Within RPBE, ScLiBa2O4 [#123] ((001) plane strained biaxially by +1%, remaining dimensions unchanged) is found to have a directionally averaged hole effective mass (harmonic mean) of 1.010 m_e.